Calculated properties

Within transition-state theory on RPBE//r2SCAN+rVV10, the reaction SiH2Cl2(g) + Cl* → H* + SiHCl3(g) (exchange with a surface group; the two bonds swap partners) at a surface Ge atom on Cl-covered Ge(111) (surface supercell of 1.25 nm²) (remark: not checked against measurements) is found to have a log10 of the rate of crossing the barrier in s⁻¹ (from the gas at 1 Torr, per free site, 300 °C) of -21.5, a log10 of the rate of crossing the barrier in s⁻¹ (from the gas at 1 Torr, per free site, 400 °C) of -18.2 and a log10 of the rate of crossing the barrier in s⁻¹ (from the gas at 1 Torr, per free site, 500 °C) of -15.6.
The etch step (*O)SiF3 + HF(g) → *OH + SiF4(g) (HF breaking the last Si-O back bond; once the site has reacted with 1 HF) on a-SiO2 with 4.1 F atoms/nm² (initial d(Si-F) = 1.56, 1.57, 1.57 Å and d(Si-O) = 1.61 Å at the reacting Si, 1.61 Å bond broken, cell area 1.45 nm²) was studied in transition-state theory on rev-vdW-DF2//r2SCAN+rVV10 (remark: r2SCAN+rVV10 missed its lab check on barriers; one patch of a glass that a learned potential made; one site of one small amorphous model; the surface is metastable, as it has a lower form), where its log10 of the rate of crossing the barrier in s⁻¹ (from the gas at 1 Torr, per free site, 25 °C) equals -9.6, its log10 of the rate of crossing the barrier in s⁻¹ (from the gas at 1 Torr, per free site, 250 °C) equals -4.5, its log10 of the rate of crossing the barrier in s⁻¹ (from the gas at 1 Torr, per free site, 600 °C) equals -1.7, its log10 of the rate constant of crossing the barrier in s⁻¹ (from the adsorbed state, 25 °C) equals -3.3 and its log10 of the rate constant of crossing the barrier in s⁻¹ (from the adsorbed state, 250 °C) equals 3.0.